{"formula": "In", "sg": "I4/mmm", "xc": "r²SCAN", "density of states within about 0.2 eV of the Fermi energy [states/eV per atom]": 0.462, "average Fermi velocity [10⁵ m/s]": 15.35}
{"formula": "ordered Mg0.6Zn0.4O(100) surface", "sg": "C2/m", "case": "film thickness 8.7 Å", "xc": "PBE+D3", "work function Φ [eV]": 5.2}
{"formula": "Hf2In2O7", "sg": "C2/m", "xc": "HSE06@PBE", "theoretical lowest direct bandgap [eV]": 4.253}
{"formula": "Pd6SiGe2", "sg": "P-6", "xc": "r²SCAN", "remark": "doubtful: it includes the strain energy of another functional's geometry", "heat of formation [eV atom⁻¹]": -0.6}
{"formula": "bcc gold", "xc": "PBE+SOC", "remark": "doubtful", "density of states within about 0.2 eV of the Fermi energy [states/eV per atom]": 0.293}
{"formula": "Al3Ga2InAs6(010) surface", "sg": "Cm", "case": "film thickness 6.1 Å", "xc": "HSE06@PBE", "theoretical bandgap [eV]": 0.8}
{"formula": "Zn2Cd2MgTe5(11-20) surface", "sg": "R3m", "case": "film thickness 8.9 Å", "xc": "HSE06", "electron affinity χ [eV]": 3.3}
{"formula": "Ga2NAs(11-20) surface", "sg": "P3m1", "case": "film thickness 5.4 Å", "xc": "PBE+D3(BJ)", "electron affinity χ [eV]": 4.5}
{"formula": "MoWSe2STe", "case": "two-dimensional crystal", "xc": "PBEsol", "remark": "doubtful", "electron affinity χ [eV]": 4.1}
{"formula": "Au4Ga7Al", "sg": "Amm2", "case": "neutral Au vacancy (next to 2 Al and 6 Ga), 24-atom cell", "xc": "PBEsol", "density of states within about 0.4 eV of the Fermi energy [states/eV per atom]": 0.337}
{"formula": "Sn2CdPb3Te4Se2", "sg": "Cmmm", "xc": "WC", "remark": "doubtful: it includes the strain energy of another functional's geometry", "energy of mixing ΔE_mix (reference states: Pb3CdSn2Te6 and Pb3CdSn2Se6, both in space group Cmmm) [meV/atom]": 29.00}
{"formula": "Zr2HfS6", "sg": "P-3m1", "case": "neutral H in an interstitial position, 36-atom host supercell", "xc": "PBE", "theoretical E_gap (HOMO-LUMO) [eV]": 0.000}